{"formula": "CaPtSi", "sg": "Pnma, orthorhombic", "case": "(010) face, 8.7 Å thick film", "xc": "DFT (PBEsol)", "E_vac − EF [eV]": 3.52}
{"formula": "beta-K2SO4-type Ba2O4Si", "case": "Y_{Ba} defect (7-fold site), 1 out of 8", "xc": "HLE17", "calculated width of the largest electronic gap close to EF [eV]": 5.495, "calculated HOMO-LUMO energy gap ΔEHL [eV]": 0.000}
{"formula": "MgTe4Y2", "sg": "C2/m, monoclinic", "case": "(010) face, 4.3 Å thick film", "xc": "DFT (PBEsol)", "IP [eV]": 5.93}
{"formula": "FePt5", "sg": "P-62m, hexagonal", "xc": "SevenNet-0 (machine-learned potential)", "lowest optical-branch frequency at the BZ center (negative for an imaginary mode) [cm^-1]": 54.44}
{"formula": "L12 AgPt3", "case": "(311) face, 7.1 Å thick film", "xc": "optB88-vdW", "remark": "doubtful: it includes the strain energy of another functional's geometry", "surface formation energy [J/m²]": 1.95}
{"formula": "kesterite Cu2S4SnZn", "case": "Pd_{Zn} defect, 1 out of 4", "xc": "DD-RSH-CAM", "remark": "doubtful", "total magnetization of the cell [μB]": 0.000}
{"formula": "Mg2Pt6B", "sg": "Fm-3m", "case": "Cd substituting for Mg, 1 in 8", "xc": "r2SCAN meta-GGA", "substitution energy [eV]": 1.39}
{"formula": "Ga", "sg": "Cmcm, orthorhombic", "case": "(010) face, 8.0 Å thick film", "xc": "r2SCAN meta-GGA", "density of states within about 0.2 eV of the Fermi energy [states/eV per atom]": 0.471}
{"formula": "MgTaGe", "sg": "P4/nmm", "xc": "vdW-DF3-opt2", "remark": "doubtful: it includes the strain energy of another functional's geometry", "formation enthalpy [eV atom⁻¹]": -0.25}
{"formula": "Cu2KNaTe2", "sg": "P-3m1, trigonal", "case": "(11-20) face, 6.6 Å thick film", "xc": "DFT (PBEsol)", "IP [eV]": 4.37}
{"formula": "Ca2PdPt2Sr2", "sg": "R3m, rhombohedral", "xc": "r2SCAN meta-GGA", "bulk modulus B0 [GPa]": 50}
{"formula": "Al2Mo3W3", "sg": "R32, rhombohedral", "case": "V_{Mo}^× defect, vs. pure elements, 32 atoms/cell", "xc": "HSE06 hybrid DFT", "remark": "doubtful: it includes the strain energy of another functional's geometry", "ΔEf [eV]": 4.02}
{"formula": "Cd2Hg2Se3Te", "sg": "P3m1, trigonal", "case": "Sb_{Se} defect (next to 1 Cd and 3 Hg), 1 out of 12", "xc": "r2SCAN meta-GGA", "lattice parameter along the a axis [Å]": 4.425, "length of lattice vector c [Å]": 14.63, "⟨d⟩ from the doped site to its 4 NNs [Å]": 2.726, "relative change in mean atomic volume [%]": 0.819}
{"formula": "Ga2Ge2O7", "sg": "P21/c, monoclinic", "xc": "DFT (PBEsol)", "bulk modulus B0 [GPa]": 108}
{"formula": "MoS10Sn4", "sg": "C2/m, monoclinic", "case": "two-dimensional (2D) nanosheet, layer number N = 1", "xc": "DFT-LDA", "remark": "doubtful: the cells may differ in a second way, such as a distortion that only some of them made, so their differences needn't come from the stated change", "E_vac − EF [eV]": 6.21}
{"formula": "AsIn6N2P3", "sg": "P3m1, trigonal", "case": "Ge_{P} defect (site 1 of 3), 1 out of 9", "xc": "r2SCAN meta-GGA", "substitution energy [eV]": 1.62}